Calculated properties

Compound	Case	Functional	Remark	Fluorine binding energy relative to the interstitial 4.5 Å inside amorphous Si$_3$N$_4$, with the Fermi level at the silicon valence band maximum (positive if bound) [eV]
N vacancy with added F near the Si$_3$N$_4$/Si(001) interface	2.1 Å from interface 1 on the amorphous Si$_3$N$_4$ side	r2SCAN meta-GGA	one site in one model; a lower state of another sort isn't counted; includes a wider rearrangement of the stack; the defect moves or rebonds away from this site; not checked against measurements	4.45